With HSE12, we obtain for YLuV$_{2}$Se$_{8}$ [I$\bar{4}$] (ε$_{biax}$ = +1.5% in the (001) plane) a theoretical lowest direct band-gap energy E$_{dir}$ of 1.159 eV.